Computed values

1. cubic Au (space group Im-3m): DFT (r2SCAN) E_form 0.0 eV/atom
2. AlVO4 (space group C2221): r2SCAN+U calculated min. direct gap 3.81 eV
3. monoclinic Ca3Mg2Al4Si4As2 (space group C2/m): r2SCAN with the gap of HSE06, with independent particles film extinction coefficient at 365 nm 2.60, Re(ñ) of the film at 365 nm 4.04
4. CoNiSi4 (space group P4/mmm): DFT (r2SCAN) phonon-limited resistivity at 300 K along the most conductive direction (r2SCAN, with any spin-orbit correction) 6.10 μΩ-cm